Computed values

Q: What does spin-polarised G0W0@HSE06 give for MgGe2VO6 [R-3] (start: HSE06)?
A: The separation between the conduction band edge and the lowest unoccupied d level in G₀W₀ starting from HSE06 is 1.90 eV.